Within rev-vdW-DF2, the band of the antisymmetric In-C stretch of CH3 bonded to In (mixed with the bend of OH bonded to In and Si; one mode per cell) at the reacting site after the step O-SiMe3* + InMe3 → O-InMe2* + SiMe4 (earlier: SiMe3(NMe2) binds at O-H and loses NMe2 as HNMe2) on alpha-cristobalite SiO2 (101) surface carrying 4.9 × 10¹⁴ single silanols/cm² (slab model with a cell area of 1.6 nm²) (remark: the product may have lower forms) is found to have an average interatomic distance in the bonds that stretch of 2.149 Å.
The Sb_Si defect in sinoite (N2OSi2) (total magnetic moment 1 μB for q = 0 and 0 μB for q = -1) was studied in HISS (remark: such values missed their lab check), where its emission linewidth at 0 K for electron capture by the 0 charge state equals 0.62 eV and its PL band width W(0 K) for hole capture by the -1 state equals 0.59 eV.
the reactant complex of the gas-phase ligand exchange TiHCpCl2 + BH3 → TiH2CpCl + BH2Cl (singlet) was studied in ωB97M-V//ωB97X-D3(BJ) (remark: not checked against measurements), where its relative enthalpy at 298 K (vs. separated reactants) equals -145.3 kJ/mol.
Within LC-ωPBE-D3(BJ)/SMD//B3LYP-D4, the aqueous cleavage of the Ga-O bond of GaCl2(H2O)-OGa(OH)2(H2O) (a cluster model of Ga2O3) by water (3 further explicit waters, in pure water, hydrolysis) (remark: this method missed its lab check; the metal has fewer neighbors than in many solids, so may react far more easily than its film; the metal may hold too few waters; ωB97M-V's barriers on metals are below measured ones; forms with a further bridge, which can be much lower, were left out) is found to have a Gibbs free energy barrier at 25 °C (largest rise from the reactants or any preceding minimum) of 36.2 kJ/mol and a log10 of the Eyring rate constant per bond (s⁻¹) in pure water at 25 °C of 6.5.
Within HSE06 ΔSCF on r2SCAN geometries, the Cl_C defect in 4H-CSi (4H polytype, charge +1, on the C site with 4 Si at 1.88 to 1.90 Å, atom: C with 4 Si at 1.82 to 1.91 Å, 3.1 Å from the defect) (remark: such values missed their lab check; the ground state's spin is unsure) is found to have a C 1s core-level shift relative to the same site in the perfect crystal of 0.78 eV and a C 1s XPS chemical shift vs. the mean of all carbon sites in the defect-free crystal of 0.75 eV.
Within ωB97M-V//ωB97X-D3(BJ), gaseous CrO2(NEtMe)2 (name: bis(ethylmethylamido)dioxochromium) (remark: not checked against measurements; the double hybrid and the other functionals disagree; spin-contaminated) is found to have an ionisation energy (vertical) of 7.71 eV and an adiabatic ionization energy of 7.34 eV.
the reaction CO2* → CO* + O* on Ru/Si-terminated CsCl-type RuSi(110) precovered with 6.2 CO per nm² (periodic surface cell of 0.97 square nanometres) was studied in optB88-vdW//rev-vdW-DF2 (remark: the same calculation in rev-vdW-DF2 missed its lab check on clean surfaces' barriers), where its activation energy from the adsorbed reactant equals 0.32 eV, its reverse Ea relative to isolated adsorbed products equals 1.09 eV and its change in apparent activation energy relative to the clean surface, both measured from the gas phase equals -0.05 eV.
Within PBEsol, the band of the symmetric C-H stretch of CH3 bonded to C (mixed with the antisymmetric C-H stretch of CH3 bonded to O; 2 modes per cell) at the reacting site after the step Si-H* + Hf(MeCp)2Me(OMe) → Si-Hf(MeCp)2(OMe)* + CH4 on Si(100)-(2×1), with one H on each dimer atom (1.2 nm² cell) (remark: the product may have lower forms) is found to have an intensity-weighted centroid of the harmonic frequencies of 2946 cm-1.
Within rev-vdW-DF2 with HSE06 band edges, the Bi_Pb defect in orthorhombic lead zirconium oxide (PbZrO3) in Pbam, no. 55 (on the 4h site with 8 O neighbours at a mean 2.73 Å, elemental reservoirs) (remark: not checked against measurements) is found to have a defect formation energy at mid-gap of 0.31 eV and a most stable charge state with the Fermi level at midgap of 1 e.
Within r2SCAN, a nearest-neighbor Sr_La–Si_La pair in hexagonal La2O3 in P-3m1, no. 164 (charge 0, C1 but nearly Cs symmetry, atom: the defect's Si, with 4 O as neighbours) is found to have a largest eigenvalue of the on-site force-constant matrix (all other atoms held fixed) of 43.0 eV/Å², a self-force constant along the middle principal axis with the rest of the lattice frozen of 41.8 eV/Å² and an on-site force constant along the softest direction (all other atoms fixed) of 35.1 eV/Å².
Within ωB97M-V//ωB97X-D3(BJ), the reactant complex of the gas-phase abstraction Rh(Me-amd)(CO)2 + F → Rh(CH3NC(CH3)NCH2)(CO)2 + HF (doublet; Me-amd: N,N'-dimethylacetamidinate) (remark: not checked against measurements) is found to have a relative enthalpy at 298 K (vs. separated reactants) of -237.2 kJ/mol.
Within PBEsol (partly with r2SCAN force constants) + T-matrix and Boltzmann transport, the As_O defect in corundum (Al2O3) (charge q = 0, spin moment 1 μB, orientationally averaged) (remark: the same calculation in r2SCAN missed its lab check; leaves out scattering by the defect's spin or reorientation) is found to have a kL (300 K, defect conc. 1e17 cm⁻³) of 36.4 W/m·K, a lattice thermal conductivity at room temperature for a defect concentration of 1 × 10¹⁸ cm⁻³ of 36.2 W/m·K, a lattice thermal conductivity κl (300 K, 1e19 defects/cm³) of 34.0 W/m·K, a lattice thermal conductivity at room temperature for a defect concentration of 1 × 10²⁰ cm⁻³ of 24.2 W/m·K and a κL at room temperature with 1 × 10²¹ defects/cm³ of 10.9 W/m·K.
Within optB88-vdW//rev-vdW-DF2, *OCHCH2CO → *OCCH2CO + *H over Ir(100) (remark: the same calculation in rev-vdW-DF2 missed its lab check) is found to have an activation energy from the adsorbed reactant of 0.38 eV.
Within ωB97X-D3(BJ), the exchange reaction TaH3Br2(g) + BH3(g) → TaH4Br(g) + BH2Br(g) is found to have a r_Ta–H (new bond in product 1) of 1.76 Å, a MBO of the newly formed Ta–H bond in product 1 of 0.97, a charge on Ta in the first product from Hirshfeld population analysis of 0.56 e, a length of the newly formed B–Br bond in the second product of 1.89 Å, a Mayer bond order (MBO) of the newly formed B–Br bond in the second product of 1.34 and a Hirshfeld charge of the boron atom in the second product of 0.15 e.
A Ga atom (bonded to 5 O; 3.46 Å from the defect) at an O vacancy (charge +2; the missing O was bonded to 1 In, 1 Ga and 2 Zn; nearest metals Zn at 1.9 Å, Ga at 2.2 Å, In at 2.6 Å, Zn at 2.7 Å and Zn at 3.0 Å) in a-InGaZnO4 at a low density of 4.75 g/cm³ was studied in r2SCAN (remark: such values missed their lab check; a learned potential made the glass; includes a lasting rearrangement of the glass), where its ⁷¹Ga quadrupolar coupling constant C_Q equals -20.4 MHz and its EFG asymmetry parameter η equals 0.45.
Within LC-ωPBE-D3(BJ)/SMD//B3LYP-D4, aqueous F⁻-induced Si–Si bond cleavage in SiH3–SiH3, a cluster model for silicon (no further explicit waters, etchant at 1 mol/L, associative path) (remark: this method missed its lab check; no saddle was found, so a constrained structure stands in for it; in ωB97M-V/SMD it lies below a neighboring minimum, so is no barrier from that side; with so few waters the separated reactants lie too high, so the etchant seems too reactive) is found to have a ΔG(TS2, Si–Si cleavage) vs. separated reactants at 25 °C of 36.4 kJ/mol.